{"compound": "Sb2Se2Te", "system": "2D slab, biaxial in-plane strain ε = +3%", "method": "PET-OMAD-S (machine-learned potential)", "remark": "without LO-TO splitting", "highest zone-center phonon frequency [cm⁻¹]": 181}